| Formula | Symmetry | Functional | Result |
|---|---|---|---|
| monoclinic Hf6N3Zn | P21/m | r2SCAN+rVV10 | magnetization M 0.00 μB per atom |
| trigonal BaO3Sr2 | P-3m1 | evGW0 from r2SCAN | lowest direct quasiparticle bandgap at the evGW₀ level 5.09 eV |
| NTi2Zn MAX phase | - | DFT-r2SCAN | formation energy from the elements -1.14 eV atom⁻¹ |
| cubic CCo3Ta3 | Fd-3m | DFT-r2SCAN | formation energy from the elements -0.30 eV atom⁻¹ |